With r²SCAN, we obtain for a Zn atom (bonded to 4 O; 2.55 Å from the defect) at an O vacancy holding one H (charge +1; as H on metal; the missing O was bonded to 4 Zn; nearest metals Zn at 2.1 Å, Zn at 2.3 Å, Zn at 2.4 Å, Zn at 2.6 Å and Zn at 3.3 Å) in amorphous In-Ga-Zn oxide (In:Ga:Zn = 1:1:4) (remark: such values missed their lab check; a learned potential made the glass; includes a lasting rearrangement of the glass) a ⁶⁷Zn NQCC (C_Q) of 19.7 MHz and an electric field gradient asymmetry parameter of 0.14.
Calculations on a Zn atom (bonded to 4 O; 3.42 Å from the defect) at an O vacancy holding one H (charge +1; as H on metal; the missing O was bonded to 2 Ga and 2 Zn; nearest metals Ga at 1.9 Å, Zn at 2.1 Å, Zn at 2.5 Å, Ga at 3.0 Å and Zn at 3.1 Å) in non-crystalline In–Ga–Zn oxide with [In]:[Ga]:[Zn] = 1:3:6 with HSE06 on r²SCAN geometries (remark: such values missed their lab check; a learned potential made the glass) yield a ⁶⁷Zn NQCC (C_Q) of 22.0 MHz.
Calculations on a Zn atom (bonded to 4 O; 2.34 Å from the defect) at interstitial H (charge +1; as a hydroxyl; nearest metals Zn at 2.3 Å, Zn at 2.4 Å, Zn at 2.8 Å, In at 2.9 Å and Zn at 2.9 Å) in amorphous In-Ga-Zn oxide (In:Ga:Zn = 4:2:3) with r²SCAN (remark: such values missed their lab check; a learned potential made the glass) yield a ⁶⁷Zn NQCC (C_Q) of 10.4 MHz and an electric field gradient asymmetry parameter of 0.85.
Calculations on a Zn atom (bonded to 4 O at 1.95 to 2.06 Å) in non-crystalline In–Ga–Zn oxide with [In]:[Ga]:[Zn] = 5:1:6 (defect-free, quenched sample 4) with r²SCAN with semicore states (remark: such values missed their lab check; a learned potential made the glass) yield a ⁶⁷Zn NQCC (C_Q) of -20.4 MHz.
With LAK on r²SCAN geometries, we obtain for a Zn atom (bonded to 4 O; 3.11 Å from the defect) at an O vacancy (charge +2; the missing O was bonded to 2 In, 1 Ga and 1 Zn; nearest metals Zn at 2.5 Å, In at 2.5 Å, Ga at 2.7 Å, In at 2.8 Å and Zn at 3.1 Å) in amorphous InGaZnO4 (remark: such values missed their lab check; a learned potential made the glass) a ⁶⁷Zn NQCC (C_Q) of 23.5 MHz.
With HSE06 on r²SCAN geometries, we obtain for a Zn atom (bonded to 4 O; 3.63 Å from the defect) at an O vacancy holding two H (charge +2; as one H on metal and a hydroxyl; the missing O was bonded to 1 In and 3 Zn; nearest metals Zn at 2.0 Å, Zn at 2.0 Å, In at 2.1 Å, Zn at 2.4 Å and Zn at 3.6 Å) in non-crystalline In–Ga–Zn oxide with [In]:[Ga]:[Zn] = 1:1:2 (remark: such values missed their lab check; a learned potential made the glass) a ⁶⁷Zn NQCC (C_Q) of -38.1 MHz.
With r²SCAN, we obtain for a Zn atom (bonded to 3 O and 1 H; to 4 O without the defect; 1.76 Å from the defect) at interstitial H (charge -1; as H on metal; nearest metals Zn at 1.7 Å, Zn at 1.8 Å, In at 2.7 Å, Zn at 2.7 Å and Zn at 2.9 Å) in indium zinc oxide (amorphous, 1 In per 3 Zn) (remark: such values missed their lab check; a learned potential made the glass; usually not the lowest form at this charge) a ⁶⁷Zn NQCC (C_Q) of 19.0 MHz and an electric field gradient asymmetry parameter of 0.59.
With LAK on r²SCAN geometries, we obtain for a Zn atom (bonded to 4 O; 3.55 Å from the defect) at an O vacancy (charge 0; the missing O was bonded to 1 Ga and 2 Zn; nearest metals Ga at 1.5 Å, Zn at 1.6 Å, Zn at 2.0 Å, Ga at 3.1 Å and Zn at 3.6 Å) in gallium zinc oxide (amorphous, 1 Ga per 2 Zn) (remark: such values missed their lab check; a learned potential made the glass) a ⁶⁷Zn NQCC (C_Q) of -14.1 MHz.
With LAK on r²SCAN geometries, we obtain for a Zn atom (bonded to 5 O; 3.84 Å from the defect) at interstitial H (charge -1; as H on metal; nearest metals Zn at 1.6 Å, Zn at 1.8 Å, Zn at 1.9 Å, Zn at 3.3 Å and Zn at 3.4 Å) in gallium zinc oxide (amorphous, 1 Ga per 5 Zn) (remark: such values missed their lab check; a learned potential made the glass; usually not the lowest form at this charge) a ⁶⁷Zn NQCC (C_Q) of -16.6 MHz.
With LAK on r²SCAN geometries, we obtain for a Zn atom (bonded to 4 O; 3.43 Å from the defect) at an O vacancy (charge 0; the missing O was bonded to 1 In and 3 Zn; nearest metals In at 1.2 Å, Zn at 2.0 Å, Zn at 2.4 Å, Zn at 2.8 Å and Zn at 3.3 Å) in non-crystalline In–Ga–Zn oxide with [In]:[Ga]:[Zn] = 3:1:1 (remark: such values missed their lab check; a learned potential made the glass) a ⁶⁷Zn NQCC (C_Q) of 41.7 MHz.
With LAK on r²SCAN geometries, we obtain for a Zn atom (bonded to 4 O; 3.48 Å from the defect) at an O vacancy holding one H (charge +1; as H on metal; the missing O was bonded to 1 In and 2 Ga; nearest metals Ga at 2.0 Å, In at 2.0 Å, Ga at 2.4 Å, Ga at 3.5 Å and Zn at 3.5 Å) in amorphous In-Ga-Zn oxide (In:Ga:Zn = 2:3:1) (remark: such values missed their lab check; a learned potential made the glass) a ⁶⁷Zn NQCC (C_Q) of 27.8 MHz.
Calculations on a Zn atom (bonded to 5 O; 2.75 Å from the defect) at interstitial H (charge +1; as a hydroxyl; nearest metals Zn at 2.4 Å, Zn at 2.6 Å, Zn at 2.6 Å, In at 2.7 Å and Zn at 2.8 Å) in amorphous In-Zn oxide (In:Zn = 1:2) with r²SCAN (remark: such values missed their lab check; a learned potential made the glass) yield a ⁶⁷Zn NQCC (C_Q) of 21.4 MHz and an electric field gradient asymmetry parameter of 0.37.
Calculations on a Zn atom (bonded to 4 O and 1 H; to 5 O without the defect; 1.85 Å from the defect) at an O vacancy holding one H (charge -1; as H on metal; the missing O was bonded to 1 Ga and 3 Zn; nearest metals Ga at 1.6 Å, Zn at 1.6 Å, Ga at 2.0 Å, Ga at 3.2 Å and Ga at 3.3 Å) in non-crystalline In–Ga–Zn oxide with [In]:[Ga]:[Zn] = 1:3:2 with LAK on r²SCAN geometries (remark: such values missed their lab check; a learned potential made the glass; it may ionize in a larger cell; metals trap two of the electrons, and in HSE06 such forms are almost never as stable as charge +1) yield a ⁶⁷Zn NQCC (C_Q) of -27.4 MHz.
Calculations on a Zn atom (bonded to 4 O; 3.88 Å from the defect) at an O vacancy (charge +2; the missing O was bonded to 3 In and 1 Ga; nearest metals In at 2.3 Å, In at 2.3 Å, Ga at 2.5 Å, In at 2.6 Å and In at 3.4 Å) in non-crystalline In–Ga–Zn oxide with [In]:[Ga]:[Zn] = 5:1:3 with HSE06 on r²SCAN geometries (remark: such values missed their lab check; a learned potential made the glass; the sign means little, as η is near 1) yield a ⁶⁷Zn NQCC (C_Q) of -12.7 MHz.
With r²SCAN with semicore states, we obtain for a Zn atom (bonded to 5 O at 2.00 to 2.29 Å) in indium zinc oxide (amorphous, 1 In per 5 Zn) (defect-free, quenched sample 2) (remark: such values missed their lab check; a learned potential made the glass) a ⁶⁷Zn NQCC (C_Q) of 15.7 MHz.
Calculations on a Zn atom (bonded to 3 O; 3.40 Å from the defect) at an O vacancy holding one H (charge -1; as H on metal; the missing O was bonded to 3 In and 1 Zn; nearest metals Zn at 1.9 Å, In at 2.2 Å, In at 2.2 Å, In at 2.8 Å and Zn at 3.5 Å) in non-crystalline In–Ga–Zn oxide with [In]:[Ga]:[Zn] = 2:1:1 with r²SCAN (remark: such values missed their lab check; a learned potential made the glass; it may ionize in a larger cell; metals trap two of the electrons, and in HSE06 such forms are almost never as stable as charge +1) yield a ⁶⁷Zn NQCC (C_Q) of 56.9 MHz and an electric field gradient asymmetry parameter of 0.51.
With r²SCAN, we obtain for a Zn atom (bonded to 4 O at 1.90 to 1.94 Å) in non-crystalline In–Ga–Zn oxide with [In]:[Ga]:[Zn] = 3:1:2 (defect-free, quenched sample 5) (remark: such values missed their lab check; a learned potential made the glass) a ⁶⁷Zn NQCC (C_Q) of 13.2 MHz and an electric field gradient asymmetry parameter of 0.84.